CaMg2Pd3 (space group P4/mmm, No. 123), at the lattice parameters of CaMg2Ag3 by hybrid DFT (HSE06) => density of states within about 0.2 eV of the Fermi energy 0.326 states/eV per atom
L21 NbRu2Al, +1.6% strain applied along the [001] axis by DFT (LDA) => density of states within about 0.2 eV of the Fermi energy 0.087 states/eV per atom, E_strain 3.786 meV per atom, uniaxial stress σ (positive in tension) 5.343 GPa
Sn3Sb2 (space group P-3m1, No. 164) by DFT (LDA) => density of states within about 0.2 eV of the Fermi energy 0.497 states/eV per atom
ScZrRuCo (space group P4mm, No. 99), -1.2% (100) biaxial strain by WC => density of states within about 0.2 eV of the Fermi energy 0.432 states/eV per atom
Sn3TeS3Se2 (space group Cm, No. 8) by DFT (LDA) => density of states within about 0.2 eV of the Fermi energy 0.098 states/eV per atom
Ba2In3Ge (space group R-3m, No. 166) by DFT (r2SCAN) => density of states within about 0.2 eV of the Fermi energy 0.413 states/eV per atom, Voigt–Reuss–Hill shear modulus 25.70 GPa, Hill Young's modulus E_H 63.30 GPa, elastic tensor component C11 77.44 GPa, elastic tensor component C12 25.37 GPa, elastic tensor component C13 22.13 GPa
MgSnTe2 (space group R-3m, No. 166), at 1 GPa by BLYP => density of states within about 0.2 eV of the Fermi energy 0.023 states/eV per atom
Hf2CoPdGe2 (space group P3m1, No. 156) by HISS+SOC => density of states within about 0.2 eV of the Fermi energy 0.302 states/eV per atom
Zn4BiTeSBr (space group I-4m2, No. 119) by DFT (r2SCAN) => density of states within about 0.2 eV of the Fermi energy 0.223 states/eV per atom
RhPtNiAl3 (space group P3m1), -3% biaxial strain in the (0001) plane by hybrid DFT (HSE06) => density of states within about 0.2 eV of the Fermi energy 0.389 states/eV per atom
Hf6N2O (space group P-31m), on the lattice of Ti6N2O by BLYP => density of states within about 0.2 eV of the Fermi energy 0.629 states/eV per atom
L12 FePd3, +1.5% (110) biaxial strain by OFR2 => density of states within about 0.2 eV of the Fermi energy 0.817 states/eV per atom, Fermi velocity averaged over the Fermi surface 3.220 10⁵ m/s, spin polarisation in the vicinity of the Fermi level -45.65 %, maximum atom-resolved spin moment 3.326 Bohr magnetons, E_strain 6.229 meV per atom, mean in-plane normal stress in the tension-positive convention 4.742 GPa; vs measured: unstrained FePd3 (ordered, Pm-3m): ordered moment = 3.1 μB (for Fe)
hexagonal close-packed ruthenium, +2% strain applied along the [1-100] axis by DFT (r2SCAN) => density of states within about 0.2 eV of the Fermi energy 0.784 states/eV per atom, Fermi velocity averaged over the Fermi surface 6.665 10⁵ m/s, E_strain 8.345 meV per atom, uniaxial stress σ (positive in tension) 9.800 GPa
NbMoSe2Te2 (space group P3m1, No. 156) by optB88-vdW+SOC => density of states within about 0.2 eV of the Fermi energy 0.558 states/eV per atom, maximum atom-resolved spin moment 0.036 Bohr magnetons
SrIr3Ga2 (space group P6/mmm, No. 191) by DFT-PBEsol (remark: doubtful) => density of states within about 0.2 eV of the Fermi energy 0.513 states/eV per atom
RuWCN (space group Pmn2_1, No. 31) by LAK => density of states within about 0.2 eV of the Fermi energy 0.409 states/eV per atom
Ge5C (space group P3m1, No. 156) by DFT (r2SCAN) => density of states within about 0.2 eV of the Fermi energy 0.072 states/eV per atom
ZrTiNi6 (space group Cmmm, No. 65) by HISS => density of states within about 0.2 eV of the Fermi energy 0.304 states/eV per atom
SrAuCuSi2 (space group I-4m2, No. 119), +0.8% strain applied along the [001] axis by DFT (r2SCAN) => density of states within about 0.2 eV of the Fermi energy 0.296 states/eV per atom, E_strain 0.444 meV per atom, uniaxial stress σ (positive in tension) 0.991 GPa
TiAuAl2 (space group P4/mmm, No. 123) by r²SCAN+SOC => density of states within about 0.2 eV of the Fermi energy 0.426 states/eV per atom, Fermi velocity averaged over the Fermi surface 5.291 10⁵ m/s
CrAs2 (space group C2/m), +4.5% uniaxial strain along [001], other dimensions held by hybrid DFT (HSE06) => density of states within about 0.2 eV of the Fermi energy 0.098 states/eV per atom, E_strain 25.14 meV per atom, uniaxial stress σ (positive in tension) 11.75 GPa
TaNbTi2C3 (space group R3m, No. 160), at the lattice parameters of TaNbW2C3 by DFT (r2SCAN) => density of states within about 0.2 eV of the Fermi energy 0.470 states/eV per atom
SrLa2Se3 (space group P-3m1, No. 164) by DFT (r2SCAN) => density of states within about 0.2 eV of the Fermi energy 0.413 states/eV per atom, Drude ħω_p (rms average over x, y and z) 2.785 eV, ω_p (basal plane) 3.273 eV, bare c-axis plasma frequency ω_p,c 1.358 eV, ρ_0λ averaged over transport directions 31.41 10⁻¹⁶ Ω m², c-axis resistivity–mean free path product 108.3 10⁻¹⁶ Ω m²
MgSn2HgTe4 (space group P2/m, No. 10) by rVV10 => density of states within about 0.2 eV of the Fermi energy 0.301 states/eV per atom